compound	space group	theory	heat of formation [eV/atom]
Mg2Pt2Al	Immm	r2SCAN	-0.92
Zr2Rh3Cu	P-3m1	r2SCAN	-0.74
BaMg2PtSi	I4mm	r2SCAN	-0.62
Li3PrSb2	P-3m1	r2SCAN	-1.00
KYb2F7	Cmmm	r2SCAN	-3.91
Rb3GaF6	P-1	r2SCAN	-3.04
Sr3Rh4Ga4	I-43m	r2SCAN	-0.70
BaBiSb	P3m1	r²SCAN+rVV10	-0.78